Simulation summary

With HSE06 on r²SCAN geometries, we obtain for an O atom (bonded to 2 Ga; 2.19 Å from the defect) at an O vacancy holding one H (charge +1; as H on metal; the missing O was bonded to 2 Ga and 1 Zn; nearest metals Ga at 1.8 Å, Zn at 2.1 Å, Ga at 2.7 Å, Ga at 3.6 Å and Ga at 3.6 Å) in amorphous Ga-Zn mixed oxide with a molar Ga-to-Zn ratio of 2:1 (remark: such values missed their lab check; a learned potential made the glass) a ¹⁷O NMR quadrupolar coupling parameter C_Q of 4.94 MHz.
With HSE06 on r²SCAN geometries, we obtain for an O atom (bonded to 2 Ga and 2 Zn; to 1 Ga and 2 Zn without the defect; 3.82 Å from the defect) at an O vacancy (charge +2; the missing O was bonded to 1 Ga and 2 Zn; nearest metals Zn at 2.4 Å, Zn at 2.5 Å, Ga at 3.0 Å, Zn at 3.1 Å and Ga at 3.3 Å) in non-crystalline In–Ga–Zn oxide with [In]:[Ga]:[Zn] = 1:1:2 (remark: such values missed their lab check; a learned potential made the glass) a ¹⁷O NMR quadrupolar coupling parameter C_Q of 2.21 MHz.
With r2SCAN, we obtain for an O atom (bonded to 2 In, 1 Ga and 1 Zn at 2.07 to 2.16 Å) in amorphous In-Ga-Zn oxide (In:Ga:Zn = 3:2:1) (defect-free, quenched sample 3) (remark: such values missed their lab check; a learned potential made the glass) a ¹⁷O NMR quadrupolar coupling parameter C_Q of 2.59 MHz and a quadrupole asymmetry parameter η of 0.64.
Calculations on an O atom (bonded to 3 Ga and 1 Zn; to 2 Ga and 1 Zn without the defect; 3.60 Å from the defect) at interstitial H (charge -1; as a hydroxyl; nearest metals Ga at 2.2 Å, Zn at 2.5 Å, Ga at 2.5 Å, Ga at 2.7 Å and Ga at 3.1 Å) in amorphous Ga-Zn mixed oxide with a molar Ga-to-Zn ratio of 5:1 with HSE06 on r²SCAN geometries (remark: such values missed their lab check; a learned potential made the glass; metals trap two of the electrons; includes a lasting rearrangement of the glass; the sign means little, as η is near 1) yield a ¹⁷O NMR quadrupolar coupling parameter C_Q of -1.91 MHz.
Calculations on an O atom (bonded to 2 In and 1 Ga; 3.27 Å from the defect) at an O vacancy with one H 2.2 Å away (charge -1; as H on metal; the missing O was bonded to 1 In and 3 Zn; the metals nearest to the vacant site are Zn at 1.5 Å, In at 1.9 Å, Zn at 2.4 Å, Zn at 2.5 Å and Zn at 3.7 Å) in non-crystalline In–Ga–Zn oxide with [In]:[Ga]:[Zn] = 2:1:2 with r2SCAN (remark: such values missed their lab check; a learned potential made the glass; metals trap two of the electrons, and in HSE06 such forms are almost never as stable as charge +1) yield a ¹⁷O NMR quadrupolar coupling parameter C_Q of 4.53 MHz and a quadrupole asymmetry parameter η of 0.49.
Calculations on an O atom (bonded to 1 In and 2 Zn; 3.19 Å from the defect) at an O vacancy (charge 0; the missing O was bonded to 1 In and 3 Zn; nearest metals Zn at 1.8 Å, Zn at 1.9 Å, In at 2.2 Å, Zn at 2.8 Å and Zn at 3.4 Å) in amorphous In-Zn mixed oxide with a molar In-to-Zn ratio of 1:3 with LAK on r²SCAN geometries (remark: such values missed their lab check; a learned potential made the glass) yield a ¹⁷O NMR quadrupolar coupling parameter C_Q of 3.80 MHz.
Calculations on an O atom (bonded to 2 In and 2 Zn; 2.71 Å from the defect) at an O vacancy with one H 4.2 Å away (charge -1; as H on metal; the missing O was bonded to 2 In and 2 Zn; the metals nearest to the vacant site are In at 1.6 Å, Zn at 2.0 Å, Zn at 2.5 Å, In at 3.1 Å and Zn at 3.3 Å) in amorphous In-Zn mixed oxide with a molar In-to-Zn ratio of 1:2 with r2SCAN (remark: such values missed their lab check; a learned potential made the glass; it may ionize in a larger cell; metals trap two of the electrons, and in HSE06 such forms are almost never as stable as charge +1) yield a ¹⁷O NMR quadrupolar coupling parameter C_Q of -0.98 MHz and a quadrupole asymmetry parameter η of 0.70.
With HSE06 on r²SCAN geometries, we obtain for an O atom (bonded to 1 In, 2 Ga and 1 Zn; 2.75 Å from the defect) at an O vacancy with one H 2.6 Å away (charge -1; as H on metal; the missing O was bonded to 1 In, 1 Ga and 1 Zn; the metals nearest to the vacant site are In at 1.5 Å, Ga at 1.6 Å, Ga at 2.6 Å, Ga at 3.5 Å and Ga at 3.6 Å) in am-InGaZnO₄ (remark: such values missed their lab check; a learned potential made the glass; the structure isn't a minimum in HSE06; metals trap two of the electrons, and in HSE06 such forms are almost never as stable as charge +1) a ¹⁷O NMR quadrupolar coupling parameter C_Q of 2.76 MHz.
Calculations on an O atom (bonded to 2 Ga and 1 Zn; to 3 Ga without the defect; 3.35 Å from the defect) at an O vacancy holding one H (charge +1; as H on metal; the missing O was bonded to 1 Ga and 2 Zn; nearest metals Zn at 1.6 Å, Zn at 1.9 Å, Ga at 2.8 Å, Ga at 3.2 Å and Ga at 3.4 Å) in amorphous Ga-Zn mixed oxide with a molar Ga-to-Zn ratio of 1:1 with r2SCAN (remark: such values missed their lab check; a learned potential made the glass; includes a lasting rearrangement of the glass) yield a ¹⁷O NMR quadrupolar coupling parameter C_Q of 4.63 MHz and a quadrupole asymmetry parameter η of 0.64.
Calculations on an O atom (bonded to 1 In, 2 Ga and 1 Zn at 1.93 to 2.27 Å) in amorphous In-Ga-Zn oxide (In:Ga:Zn = 1:4:1) (defect-free, quenched sample 4) with r2SCAN (remark: such values missed their lab check; a learned potential made the glass) yield a ¹⁷O NMR quadrupolar coupling parameter C_Q of 2.39 MHz and a quadrupole asymmetry parameter η of 0.65.
Calculations on an O atom (bonded to 4 In; 2.66 Å from the defect) at an O vacancy holding one H (charge -1; as H on metal; the missing O was bonded to 1 In, 1 Ga and 1 Zn; nearest metals Zn at 1.7 Å, Ga at 1.7 Å, In at 2.3 Å, In at 2.8 Å and Zn at 3.2 Å) in non-crystalline In–Ga–Zn oxide with [In]:[Ga]:[Zn] = 2:1:3 with HSE06 on r²SCAN geometries (remark: such values missed their lab check; a learned potential made the glass; it may ionize in a larger cell; metals trap two of the electrons, and in HSE06 such forms are almost never as stable as charge +1) yield a ¹⁷O NMR quadrupolar coupling parameter C_Q of -2.65 MHz.
Calculations on an O atom (bonded to 1 Ga and 3 Zn; 3.27 Å from the defect) at interstitial H (charge -1; as a hydroxyl; nearest metals Zn at 2.4 Å, Zn at 2.4 Å, Ga at 2.5 Å, Zn at 2.9 Å and Zn at 3.1 Å) in amorphous Ga-Zn mixed oxide with a molar Ga-to-Zn ratio of 1:2 with LAK on r²SCAN geometries (remark: such values missed their lab check; a learned potential made the glass; metals trap two of the electrons, and in HSE06 such forms are almost never as stable as charge +1; includes a lasting rearrangement of the glass) yield a ¹⁷O NMR quadrupolar coupling parameter C_Q of -2.72 MHz.